gaseous WO2H⁻ (singlet, anion of: hydridodioxotungsten) was studied in ωB97X-D3(BJ) (remark: a ground state's spin is unsure), where its zero point energy (ZPE) equals 0.290 eV.